Computed values

[HISS] tetragonal HfTa4Nb5 (P4/mmm), (101)-oriented surface, film 6.4 angstroms in thickness: D(E) averaged from about 0.2 eV below to about 0.2 eV above E_F = 0.916 states/eV per atom
[r2SCAN] Sr3CuPtO6 (C2/c), Sb substituting for Pt, 1 in 4 (remark: not the ground state): net spin magnetization integrated over the cell = 3 μ_B, largest on-site spin moment = 0.578 μ_B
[HSE06] D019 Ti3In, Bi(Ti), substitution level 1/18 (remark: doubtful: the average over energy may be far from the value at the Fermi level itself, and can even change the other way): D(E) averaged from about 0.4 eV below to about 0.4 eV above E_F = 0.706 states/eV per atom
[PBEsol] T′-phase La2CuO4, Y(La), substitution level 1/10: length of lattice vector a = 3.947 angstrom, c = 12.42 angstrom, mean distance between the dopant and its 4 nearest neighbours = 2.238 angstrom, volume change per atom = -1.345 %
[r2SCAN+rVV10] D022 NbAl3 (I4/mmm): D(E) averaged from about 0.2 eV below to about 0.2 eV above E_F = 0.139 states/eV per atom
[rVV10] Zr2TiSe3Te3 (Cm): bulk modulus K = 31 GPa
[PBEsol] orthorhombic InAlBP3 (Imm2): ΔE_f = -0.13 eV/atom
[PBEsol] tetragonal HfTa4Ir5 (P4/mmm), (110)-oriented surface, film 8.1 angstroms in thickness: work function φ = 4.57 eV
[PET-OMat-S (machine-learned potential)] orthorhombic Pd4Ni2Pt3 (Fmm2): v_t (polycrystal) = 2.026 km/s, Debye temperature Θ_D from the average sound velocity = 278.6 K
[HSE06] monoclinic MgPb6S7 (C2/m): ΔE_f = -0.69 eV/atom
[HSE06] CoNiP (P4/nmm): D(E) averaged from about 0.4 eV below to about 0.4 eV above E_F = 0.111 states/eV per atom
[vdW-DF2] orthorhombic Ir4Co2Ru3 (Immm): D(E) averaged from about 0.4 eV below to about 0.4 eV above E_F = 1.056 states/eV per atom